NbWS₄ (Cm), uniaxial [010] strain of -3%; optB88-vdW; DOS within ~0.2 eV of EF 0.520 states/eV per atom; elastic strain energy 11.09 meV per atom; applied uniaxial stress (σ > 0 for tension) -6.335 GPa
Li₂PdIn (F4̄3m), uniaxial [111] strain of +0.75%; DFT (PBE); DOS within ~0.2 eV of EF 0.369 states/eV per atom; mean Fermi velocity ⟨vF⟩ 8.875 10⁵ m/s
YInGa₂O₆ (R3); DFT (r2SCAN) (remark: doubtful); hole effective mass mh* harmonically averaged over directions 2.734 m_0
AgTe₃ (Im3̄m), uniaxial [111] strain of +1.5%; DFT (LDA); elastic strain energy 0.781 meV per atom; applied uniaxial stress (σ > 0 for tension) 0.629 GPa